Computed values

monoclinic HfO2 (space group No. 14), vanadium substitutional on Hf, net spin 1 μB at charge +2 and 0 μB at charge +1; DD-r2SCAN (remark: the same atoms are lower as another defect; such values missed their lab check); classical (Franck-Condon) emission energy for radiative electron capture at charge +2 4.43 eV